Simulation summary

Within SCAN+rVV10, Ca2Ag3In2 (C2/m) is found to have a density of states within about 0.2 eV of the Fermi level of 0.490 states/eV per atom.
Within r2SCAN meta-GGA, the point defect Ga_Mg (site 2 of 2) in ordered Mg₀.₇₅Hg₀.₂₅S (Pmn2₁) (1 in 12) is found to have a substitution energy of 2.87 eV.
Within r2SCAN meta-GGA, Ca substituting for K (10-fold site) in K5PdO2Br (P4/mmm) (1 in 20) is found to have a largest spin moment on one atom of 0.006 μB.
Within HLE17, the point defect Oᵢ (q = 0) in ordered In₀.₇₅Al₀.₂₅N (Amm2) (32-atom cell) is found to have a calculated widest gap near the Fermi level of 0.835 eV and a calculated gap between filled and empty levels of 0.835 eV.
Within rev-vdW-DF2, the (11-20) surface of Ca4N2BrI (R-3m) (9.3 Å film) is found to have an electron affinity of 2.66 eV.
Within PET-OMAD-S (machine-learned potential), a neutral Ti vacancy (site 3 of 5) in Ti5NbC2N4 (P3m1) (48-atom cell, from the pure elements) is found to have a defect formation energy of 3.17 eV.
Within r2SCAN meta-GGA, the point defect Mn_Cu (site 6 of 7) in Ni₅Cu₇ (P3m1) (14.3% Mn) is found to have a lattice constant a of 2.511 Å, a lattice constant c of 24.70 Å, a mean distance from the doped site to its 12 nearest neighbours of 2.561 Å and a change in volume per atom of 1.925 %.
The point defect Ca_La in rhombohedral LAO (1 in 8) was studied in SevenNet-0 (machine-learned potential), where its substitution energy equals 2.89 eV.